Calculated properties

r2SCAN run on alpha-quartz SiO2 in P3221, C on Si's site next to interstitial O (remark: the host may rearrange around C_Si–O_i(+2)) finished: (+2/+1) charge transition level above the VBM = -0.23 eV
r2SCAN with HSE06 band edges run on La5 N1 O2 S4 in C2/m, monoclinic, carbon replacing nitrogen (C_N) (remark: further charges may be stable) finished: (+3/+2) charge transition level above the VBM = 1.23 eV, (+3/+2) charge transition level below the CBM = 1.04 eV, (+2/+1) charge transition level above the VBM = 1.47 eV, (+2/+1) charge transition level below the CBM = 0.80 eV, (+1/-1) charge transition level above the VBM = 1.61 eV, (+1/-1) charge transition level below the CBM = 0.66 eV
HSE06 run on LiNbO2 in R3m, O vacancy, site 3a at 0 0 0.59 finished: (0/-1) charge transition level above the VBM = 1.77 eV, (0/-1) charge transition level below the CBM = 0.68 eV, (-1/-2) charge transition level above the VBM = 2.31 eV, (-1/-2) charge transition level below the CBM = 0.14 eV
r2SCAN with HSE06 band edges run on WZ aluminum arsenide, antisite aluminum on the arsenic sublattice (Al_As) finished: (-1/-2) charge transition level above the VBM = 1.62 eV, (-1/-2) charge transition level below the CBM = 0.77 eV
PBE0 run on m-hafnium oxide, tin–titanium defect pair (Sn_Hf–Ti_Hf) finished: (+1/0) charge transition level above the VBM = 0.73 eV, (0/-1) charge transition level above the VBM = 4.11 eV, (-1/-3) charge transition level above the VBM = 5.04 eV
PBE0 run on hexagonal lanthanum oxide, carbon replacing oxygen (C_O) (remark: the host may rearrange around C_O(+4); the host may rearrange around C_O(+2)) finished: (+4/+2) charge transition level above the VBM = 3.27 eV
r2SCAN with HSE06 band edges run on MgGeO3 in Pbca, Li on Mg's site, site 8c at 0.16 0.12 0.51 (remark: further charges may be stable) finished: (0/-1) charge transition level above the VBM = 1.79 eV, (0/-1) charge transition level below the CBM = 3.20 eV
r2SCAN+rVV10 with HSE06 band edges run on cristobalite-like germanium diselenide in I-42d, tetragonal, antisite selenium on the germanium sublattice (Se_Ge) finished: (+2/0) charge transition level above the VBM = 0.45 eV, (+2/0) charge transition level below the CBM = 1.92 eV, (0/-1) charge transition level above the VBM = 1.47 eV, (0/-1) charge transition level below the CBM = 0.90 eV, (-1/-2) charge transition level above the VBM = 1.84 eV, (-1/-2) charge transition level below the CBM = 0.53 eV
r2SCAN+rVV10 with HSE06 band edges run on zinc telluride (ZnTe) in P6_3mc, hexagonal, cobalt replacing zinc (Co_Zn), Wyckoff site 2b, x = 1/3, y = 2/3, z = 0.12 (remark: further charges may be stable) finished: (0/-1) charge transition level above the VBM = 1.39 eV, (0/-1) charge transition level below the CBM = 0.94 eV
HSE06 run on Rh1 Sb1 Se1 in P2_13, cubic, arsenic replacing selenium (As_Se) finished: (0/-1) charge transition level above the VBM = 0.00 eV, (0/-1) charge transition level below the CBM = 1.19 eV
HSE06 run on monoclinic ZrO2 in P21/c, Sc on Zr's site (remark: the host may rearrange around Sc_Zr(+1)) finished: (+1/0) charge transition level above the VBM = 0.34 eV, (+1/0) charge transition level below the CBM = 4.87 eV
HSE06 run on chalcopyrite cadmium tin arsenide in I-42d, tetragonal, aluminum replacing tin (Al_Sn) finished: (0/-1) charge transition level above the VBM = 0.02 eV, (0/-1) charge transition level below the CBM = 0.26 eV
HSE06 run on barium peroxide (BaO2) in C2/c, monoclinic, nitrogen replacing oxygen (N_O) finished: (+1/0) charge transition level above the VBM = 1.29 eV, (+1/0) charge transition level below the CBM = 3.70 eV, (0/-1) charge transition level above the VBM = 2.95 eV, (0/-1) charge transition level below the CBM = 2.04 eV
HSE06 run on As1 Bi1 Ca2 O6 in Cmc2_1, orthorhombic, native oxygen interstitial (O_i) (remark: further charges may be stable) finished: (+1/0) charge transition level above the VBM = 0.47 eV, (+1/0) charge transition level below the CBM = 4.05 eV, (0/-2) charge transition level above the VBM = 1.89 eV, (0/-2) charge transition level below the CBM = 2.64 eV
HSE06 run on ThOSe in P4/nmm, Y on Th's site finished: (0/-1) charge transition level above the VBM = 0.01 eV, (0/-1) charge transition level below the CBM = 1.60 eV
HSE06 run on Ga2 P1 Sb1 in I-42d, tetragonal, native phosphorus interstitial (P_i) (remark: further charges may be stable) finished: (+1/-1) charge transition level above the VBM = 0.70 eV, (+1/-1) charge transition level below the CBM = 0.90 eV